| compound | space group | theory | remark | result |
|---|---|---|---|---|
| MgAg2Zn | P4/mmm | DFT-PBEsol | doubtful | average electron speed at the Fermi level 12.47 10⁵ m/s |
| C52H46Se4 | P-1 | HSE06+D3 | - | V/N 11.4 Å³/atom |